First-principles data

| Formula | Symmetry | Functional | Result |
|---|---|---|---|
| LiHP2O6 | C2/c | HSE06 hybrid DFT | theoretical smallest valence-to-conduction band separation at the same k-point 7.81 eV; bandgap calculated with spin–orbit coupling (SOC) 7.76 eV |
| hexagonal FrGdO2 | P63/mmc | HSE06 hybrid DFT | theoretical smallest valence-to-conduction band separation at the same k-point 3.97 eV; bandgap calculated with spin–orbit coupling (SOC) 3.93 eV |
| monoclinic CsNaRuBr6 | C2 | r²SCAN+rVV10 | theoretical smallest valence-to-conduction band separation at the same k-point 0.51 eV |
| rhombohedral Ag2CdGeCl6 | R3 | HSE06 hybrid DFT | theoretical smallest valence-to-conduction band separation at the same k-point 3.90 eV; bandgap calculated with spin–orbit coupling (SOC) 3.62 eV |
| orthorhombic Tl2GeO3 | Cmc21 | HSE06 hybrid DFT | theoretical smallest valence-to-conduction band separation at the same k-point 3.57 eV; bandgap calculated with spin–orbit coupling (SOC) 3.15 eV; theoretical min. direct gap (incl. SOC) 3.44 eV |
| monoclinic KLaSiTe4 | P21 | HSE06 hybrid DFT | theoretical smallest valence-to-conduction band separation at the same k-point 1.96 eV; bandgap calculated with spin–orbit coupling (SOC) 1.73 eV; theoretical min. direct gap (incl. SOC) 1.74 eV |
| monoclinic Eu4BiI5 | C2/m | r²SCAN+rVV10 | theoretical smallest valence-to-conduction band separation at the same k-point 0.38 eV; bandgap calculated with spin–orbit coupling (SOC) 0.22 eV |
| monoclinic MgHg2Te3 | Cc | HSE06 hybrid DFT | theoretical smallest valence-to-conduction band separation at the same k-point 1.05 eV; bandgap calculated with spin–orbit coupling (SOC) 0.76 eV; theoretical min. direct gap (incl. SOC) 0.76 eV |